{"formula": "LuHfTaN4", "sg": "P2_1, No. 4", "case": "(1 3 0) surface", "xc": "r2SCAN meta-GGA", "remark": "may be polar", "E_surf [J m⁻²]": 1.99}
{"formula": "Pt2Sb", "sg": "Pnma, No. 62", "case": "(1 0 0) surface", "xc": "r2SCAN meta-GGA", "E_surf [J m⁻²]": 0.63}
{"formula": "In3AsSe3", "sg": "Pmn2_1, No. 31", "case": "(1 0 0) surface", "xc": "r2SCAN+rVV10", "E_surf [J m⁻²]": 0.55}
{"formula": "Ti3C", "sg": "R-3m, No. 166", "case": "(0001) surface", "xc": "r2SCAN meta-GGA", "E_surf [J m⁻²]": 2.04}
{"formula": "La2ScGaO6", "sg": "P2_1/c, No. 14", "case": "(0 1 0) surface", "xc": "r2SCAN meta-GGA", "E_surf [J m⁻²]": 1.26}
{"formula": "rhombohedral BiAlO3", "sg": "R3c, No. 161", "case": "(0001) surface", "xc": "r2SCAN meta-GGA", "E_surf [J m⁻²]": 1.14}
{"formula": "V3Ni10Si", "sg": "C2/m, No. 12", "case": "(1 1 1) surface", "xc": "r2SCAN meta-GGA", "E_surf [J m⁻²]": 2.33}
{"formula": "Fe3Co2B3", "sg": "I-42m, No. 121", "case": "(2 1 3) surface", "xc": "r2SCAN meta-GGA", "E_surf [J m⁻²]": 2.33}
{"formula": "Sc2TaC2", "sg": "P-3m1, No. 164", "case": "(01-13) surface", "xc": "r2SCAN meta-GGA", "E_surf [J m⁻²]": 1.57}
{"formula": "TaCu3Po3Se", "sg": "R3m, No. 160", "case": "(10-11) surface", "xc": "r2SCAN meta-GGA", "remark": "may be polar", "E_surf [J m⁻²]": 0.49}
{"formula": "Sc4P3", "sg": "R-3m, No. 166", "case": "(01-15) surface", "xc": "r2SCAN meta-GGA", "E_surf [J m⁻²]": 0.96}
{"formula": "TlBa4InTa2O12", "sg": "P4/m, No. 83", "case": "(2 1 0) surface", "xc": "r2SCAN meta-GGA", "remark": "may be polar", "E_surf [J m⁻²]": 1.27}
{"formula": "Ir3In6Te", "sg": "Fmm2, No. 42", "case": "(1 1 0) surface", "xc": "r2SCAN meta-GGA", "E_surf [J m⁻²]": 1.08}
{"formula": "CrN2", "sg": "P6_3/mmc, No. 194", "case": "(0001) surface, no spin", "xc": "r2SCAN meta-GGA", "E_surf [J m⁻²]": 3.23}
{"formula": "AlV3O6", "sg": "R-3", "case": "(21-31) surface", "xc": "r2SCAN meta-GGA", "remark": "may be polar", "E_surf [J m⁻²]": 1.44}
{"formula": "Mg3MoO6", "sg": "R-3, No. 148", "case": "(11-20) surface", "xc": "r2SCAN meta-GGA", "E_surf [J m⁻²]": 1.04}
{"formula": "Fe4Ni5Al10", "sg": "I4/m, No. 87", "case": "(1 0 0) surface", "xc": "r2SCAN meta-GGA", "E_surf [J m⁻²]": 2.19}
{"formula": "Li2CaSiO4", "sg": "I-42m, No. 121", "case": "(1 0 0) surface", "xc": "r2SCAN meta-GGA", "E_surf [J m⁻²]": 1.18}
{"formula": "LaBiAl2O6", "sg": "Cmc2_1, No. 36", "case": "(1 3 0) surface", "xc": "r2SCAN meta-GGA", "E_surf [J m⁻²]": 1.38}
{"formula": "SiSe2", "sg": "Pna2_1, No. 33", "case": "(1 1 1) surface", "xc": "r2SCAN meta-GGA", "E_surf [J m⁻²]": 0.56}
{"formula": "La6Rh5", "sg": "Pnnm", "case": "(010) surface", "xc": "r2SCAN meta-GGA", "E_surf [J m⁻²]": 0.97}
{"formula": "Cd6ZnSb2Te4", "sg": "C2, No. 5", "case": "(1 1 -1) surface", "xc": "r2SCAN+rVV10", "remark": "may be polar", "E_surf [J m⁻²]": 0.45}
{"formula": "Hf4Ir2Pd2Sn2SbAs", "sg": "R3m, No. 160", "case": "(10-17) surface", "xc": "r2SCAN meta-GGA", "remark": "may be polar", "E_surf [J m⁻²]": 1.90}
{"formula": "Sr4Ag2O5", "sg": "C2/m, No. 12", "case": "(1 0 -1) surface", "xc": "r2SCAN meta-GGA", "E_surf [J m⁻²]": 0.73}